First-principles data

formula & space group & method & remark & result & experiment \\
\hline
L12 Ag3Au & Pm-3m & DFT (r2SCAN) & - & absorption of a small sphere in water (400 to 700 nm) 45 μm²/μm³; absorption of a small sphere in water (700 to 1350 nm) 0.59 μm²/μm³ & - \\
Th4Ge3N2 & C2/m & DFT (r2SCAN) & - & field gradient Vzz (N) -0.96 ×10²¹ V/m²; field gradient's asymmetry (N) 0.19; quadrupole coupling size (N) 0.474 MHz; highest NQR line (N) 0.379 MHz & - \\
CoTeI & Pmmn & r2SCAN+rVV10 & - & field gradient Vzz (Co) -2.90 ×10²¹ V/m²; field gradient's asymmetry (Co) 0.65; quadrupole coupling size (Co) 29.4 MHz; highest NQR line (Co) 6.03 MHz; field gradient Vzz (Te) -16.7 ×10²¹ V/m²; field gradient's asymmetry (Te) 0.95 & - \\
PaHSeCl & R3m & r2SCAN+rVV10 & - & states at the Fermi level per eV per atom of its element (Pa 6d) 0.082; states at the Fermi level per eV per atom of its element (Pa 5f) 1.53; states at the Fermi level per eV per atom of its element (H 1s) 0.00; states at the Fermi level per eV per atom of its element (Se 4p) 0.047; states at the Fermi level per eV per atom of its element (Cl 3p) 0.027 & - \\
Ti$_{4}$Ta$_{2}$C$_{3}$Sb$_{3}$ & C2/c & DFT (r2SCAN) & - & plasma frequency 3.57 eV; rms Fermi velocity 3.76 ×10⁵ m/s; resistivity times mean free path 16.0 ×10⁻¹⁶ Ω m²; lowest plasma frequency 3.19 eV; highest plasma frequency 3.78 eV; resistivity times mean free path along best axis 14.3 ×10⁻¹⁶ Ω m² & - \\
C21H16Cl2O & P-1 & r2SCAN+rVV10 & - & nearest neighbours (C–H) 1.08 Å; nearest neighbours (C–O) 1.24 Å; nearest neighbours (C–C) 1.36 Å; nearest neighbours (C–Cl) 1.73 Å & - \\
Y11Ir4Zn9 & Cmmm & DFT (r2SCAN) & - & electrons per atom (filled shells, Y 4d) 2.4; band centre from the Fermi level (filled shells, Y 4d) -2.06 eV; electrons per atom (filled shells, Ir 5d) 8.2; band centre from the Fermi level (filled shells, Ir 5d) -2.59 eV; electrons per atom (filled shells, Zn 3d) 9.9; band centre from the Fermi level (filled shells, Zn 3d) -7.17 eV & - \\
Ba$_{2}$LaAg$_{5}$Se$_{6}$ & C2/m & r2SCAN + spin-orbit coupling & - & r2SCAN gap with the coupling 1.51 eV & - \\
Ba$_{3}$InCmS$_{6}$ & R$\bar{3}$c & r2SCAN+rVV10 & - & field gradient Vzz (Ba) 4.51 ×10²¹ V/m²; field gradient's asymmetry (Ba) 0.14; quadrupole coupling size (Ba) 25.7 MHz; highest NQR line (Ba) 12.9 MHz; field gradient Vzz (In) -1.75 ×10²¹ V/m²; field gradient's asymmetry (In) 0.00 & - \\
Ag$_{3}$CuSe$_{2}$ & Ibam & DFT (r2SCAN) & - & energy above hull 44 meV/atom; cohesive energy 3.02 eV/atom; density 7.41 g/cm³ & Ag1.5Cu0.5Se (alloy, fcc, Fm-3m): density 7.9 g/cm³ (573 K, X-ray diffraction) \\
RbKSn$_{2}$Br$_{6}$ & R3 & r2SCAN+rVV10 & - & energy above hull 40 meV/atom; cohesive energy 3.04 eV/atom; density 3.83 g/cm³; formation energy with spin-orbit coupling -1.277 eV/atom & - \\
TbFeGe$_{2}$ & P2$_{1}$/m & DFT (r2SCAN) & 4f moments left out & log moment slope with log volume 1.86; hydrostatic bulk modulus 93.8 GPa & - \\
Cu$_{2}$HgS & I$\bar{4}$2d & DFT (r2SCAN) & - & hole mass (in the ab plane) 0.68 m_e; hole mass (along c) 1.9 m_e & - \\
Y$_{3}$O$_{4}$Cl & Cmcm & DFT (r2SCAN) & - & mean Bader basin volume (Y) 13.5 Å³; mean Bader basin volume (O) 15.9 Å³; mean Bader basin volume (Cl) 31.5 Å³ & - \\
ZrTaMoIr & F$\bar{4}$3m & DFT (r2SCAN) & - & reflectance (450 nm) 62 %; reflectance (550 nm) 55 %; reflectance (633 nm) 56 %; reflectance (650 nm) 56 % & - \\
Bi$_{4}$NiS$_{7}$ & C2/m & DFT (r2SCAN) & - & elastic constant (C44) 12.5 GPa; elastic constant (C55) 24.8 GPa; elastic constant (C66) 41.9 GPa; elastic constant (C15) -4.2 GPa; elastic constant (C25) 0.7 GPa; elastic constant (C35) 1.2 GPa & - \\